Simulation summary

H3O⁺-mediated In–N bond hydrolysis in In(OH)2(H2O)–NH2 (InN cluster model) in aqueous solution, reactants plus 3 explicit H2O, etchant conc. 1 M, hydrolysis route / ωB97M-V/SMD//B3LYP-D4 (remark: this method missed its lab check; the change with temperature is unreliable; the metal has fewer neighbors than in many solids, so may react far more easily than its film; the metal may hold too few waters; ωB97M-V's barriers on metals are below measured ones) / largest free energy barrier at 80 °C measured from the reactants or any preceding minimum: 55.6 kJ/mol / log10 of the per-bond transition state theory rate in s⁻¹ at 80 °C in 1 M etchant: 4.6 / largest free energy barrier at 160 °C measured from the reactants or any preceding minimum: 56.1 kJ/mol / log10 of the per-bond transition state theory rate in s⁻¹ at 160 °C in 1 M etchant: 6.2
cleavage of the Ge–O bond by aqueous F⁻ in the Ge(OH)3-OGe(OH)3 cluster model of GeO2, microsolvated by 6 extra waters, 1 mol/L etchant, associative route / ωB97M-V/SMD//B3LYP-D4 (remark: this method missed its lab check; the change with temperature is unreliable) / largest free energy barrier at 80 °C measured from the reactants or any preceding minimum: 57.9 kJ/mol / log10 of the per-bond transition state theory rate in s⁻¹ at 80 °C in 1 M etchant: 4.3
breaking of the Si-C bond by H2O attack on SiF3-CH3 (a molecular model of low-k organosilicate) in aqueous media, 6 additional explicit water molecules, pure water, associative mechanism / ωB97M-V/SMD//B3LYP-D4 (remark: this method missed its lab check; the change with temperature is unreliable) / largest free energy barrier at 80 °C measured from the reactants or any preceding minimum: 155.8 kJ/mol / common logarithm of the transition-state theory (TST) rate per bond per second in pure water at 80 °C: -10.2 / largest free energy barrier at 160 °C measured from the reactants or any preceding minimum: 171.2 kJ/mol / common logarithm of the transition-state theory (TST) rate per bond per second in pure water at 160 °C: -7.7
breaking of the Si-C bond by H2O attack on Si(OH)3-CH3 (a molecular model of low-k organosilicate) in aqueous media, 1 extra explicit H2O, pure water, direct path, no adduct / ωB97M-V/SMD//B3LYP-D4 (remark: this method missed its lab check; the change with temperature is unreliable) / largest free energy barrier at 80 °C measured from the reactants or any preceding minimum: 214.4 kJ/mol / common logarithm of the transition-state theory (TST) rate per bond per second in pure water at 80 °C: -18.8 / largest free energy barrier at 160 °C measured from the reactants or any preceding minimum: 226.0 kJ/mol / common logarithm of the transition-state theory (TST) rate per bond per second in pure water at 160 °C: -14.3